HSE06 on r2SCAN+rVV10 geometries run on a free-standing (011) film of 3 cation layers cut from polar orthorhombic (Pmn21) HfO2, indexed on a 3.4 × 5.1 × 3.8 Å cell, bare, faces named by its polarization as cut (remark: not checked against measurements; the film left that phase as it relaxed, and what it became depends on the search) finished: slab energy in excess of the bulk crystal divided by the total area of both surfaces = 0.900 J/m^2, energy above the bulk monoclinic (P21/c) polymorph = 542.5 meV per cation, vacuum level offset ΔE_vac (positive polar face minus negative polar face) = 0.00 eV